First-principles data

HSE06 predicts that the V$_\text{O}$-Ga$_\text{Zr}$ complex in baddeleyite (ZrO$_{2}$) (charge +2, spin 1/2, on the O site with 3 Zr at a mean 2.09 Å, about C1 symmetry, nucleus: Zr with 7 O at 2.03 to 2.68 Å, 2.68 Å from the atom with the most spin) (remark: the isotropic part lacks core polarization) has an axial ⁹¹Zr hyperfine coupling b (A∥ = a + 2b) of 0.19 MHz.

DD-PBE0 on HSE06 geometries predicts that the W$_\text{Hf}$-La$_\text{Zr}$ complex in HfZrO$_{4}$ in Pc, No. 7 (polar orthorhombic phase, Hf and Zr in alternate (001) planes, charge -2, spin 3/2, about C1 symmetry, nucleus: Zr with 7 O at 2.05 to 2.22 Å, 3.48 Å from the atom with the most spin) (remark: hardly checked against measurements for such a metal; the isotropic part lacks core polarization) has an axial ⁹¹Zr hyperfine coupling b (A∥ = a + 2b) of -0.33 MHz.